Simulation summary

trigonal NiBN2 (P-3m1, no. 164), under 8 GPa pressure
functional: TPSS
average DOS within approximately ±0.2 eV of the Fermi level: 0.276 states/eV per atom